formula, symmetry, case, method, remark, result
RbBS2, -, "(11-20)-oriented film, ~8 Å thick, outermost Rb replaced by Na", sX-LDA, -, calculated band gap 3.51 eV
Y2Ir4CuP3, "P-4m2, #115", "tellurium atom occupying a phosphorus lattice site (TeP) (4-fold site), 1 out of 12", DFT (PBEsol), -, ΔE_sub 1.67 eV
Hf2Au3, -, "(110)-oriented film, ~7 Å thick, outermost Au replaced by Ag", DFT (r2SCAN), -, workfunction 4.40 eV
Ca4PtAu, "P4/mmm, #123", "(101) facet, 12.1 Å thick film", DFT (PBEsol), -, average DOS within approximately ±0.2 eV of the Fermi level 0.351 states/eV per atom
Hg2AsCl2, "C2/m, #12", "neutral arsenic self-interstitial (As_i), 40-atom supercell, elemental reference states", DFT (r2SCAN), -, formation energy 1.76 eV
Cd2SeTe, I-42d, "(110) surface, 8.9 Å film", DFT-LDA, doubtful: it includes the strain energy of another functional's geometry, γ_surf 0.37 J m⁻²
PbAl2ZrO6, "P-3m1, #164", "(10-10) facet, 11.9 Å thick film", DFT (r2SCAN), -, ionisation energy 5.08 eV
SrAgBiSe3, "P21/m, #11", -, hybrid DFT (HSE06), -, shortest interatomic contact 2.715 Å